Calculated properties

Crystal, Theory, Remark, Energy of substitutional O relative to the lowest-energy O configuration there [eV], Excess energy of O on an interstitial site over the most favorable O configuration there [eV]
O grain-boundary diffusion in fcc Ir along the Σ5 (310)[001] symmetric tilt boundary, RPBE, the same calculation in r2SCAN missed its lab check, 0.35, 0.00